Computed values

At the r2SCAN level, In substituting for Mg (site 2 of 3) in BaMg6Ag2 [P4/mmm] (2.08% In) (remark: doubtful: the k-mesh, or the interpolation on it, may be too coarse) shows a lattice constant a of 4.653 angstrom and a unit cell dimension c of 10.34 angstrom.

At the r2SCAN level, a neutral C interstitial in MgCO3 [P321] (45-atom cell, from the pure elements) shows an energy of formation of 5.2 eV.

According to PBEsol, Y3Fe4B4C3 [#139] has a D(E) averaged from about 0.4 eV below to about 0.4 eV above EF of 0.528 states/eV per atom, a DOS spin polarization near EF of -47.43 %, a G_VRH of 88.95 GPa, an E_VRH of 228.7 GPa, a stiffness matrix element C11 of 271.6 GPa and a stiffness matrix element C12 of 171.8 GPa.

At the r2SCAN level, a neutral Ti interstitial in TiBr2 (titanium dibromide) [#12] (36-atom cell, Ti-rich growth conditions) (remark: doubtful: it includes the strain energy of another functional's geometry) shows an energy of formation of 1.4 eV.

At the PET-MAD-S 1.6 (machine-learned potential) level, Ca4Mg6Zn3In [#1] shows a polycrystalline transverse sound velocity of 2.494 km s⁻¹ and a Debye temperature (elastic) of 282.6 K.

At the HSE06 level, neutral H in an interstitial position in CaCu2Al [#166] (32-atom host supercell, chemical potentials taken from the elemental phases) (remark: doubtful: it includes the strain energy of another functional's geometry) shows an energy of formation of -0.2 eV.

According to r2SCAN, the (001) surface plane of MoNi2 [#139] (thickness t = 10.7 Å) has a D(E) averaged from about 0.2 eV below to about 0.2 eV above EF of 0.994 states/eV per atom.

At the PBEsol level, a Sb substitutional in Nb (niobium) (1/54 substitution) shows a D(E) averaged from about 0.4 eV below to about 0.4 eV above EF of 1.280 states/eV per atom.

At the PBEsol level, neutral Ta on the Co site in a sheet of PdCo2Ta4Se12 (simulation box of 38 atoms) shows a thickness t measured between outermost atomic centres of 5.649 angstrom, an average outward displacement of the defect's nearest neighbors of 0.184 angstrom and a maximum host-atom displacement Δr_max of 0.554 angstrom.

According to RS-DDH, BaSrIn2Al2Te8 [#89] has a computed electronic band gap of 1.6 eV.

At the PBEsol level, neutral Nb on the Zr site in ZrTiNbN3 [#107] (simulation box of 30 atoms) shows a D(E) averaged from about 0.4 eV below to about 0.4 eV above EF of 0.420 states/eV per atom.

At the r2SCAN level, Bi incorporated on the Pt sublattice in orthorhombic platinum silicide [#62] (1/16 substitution) shows a substitution energy E_sub of 5.4 eV.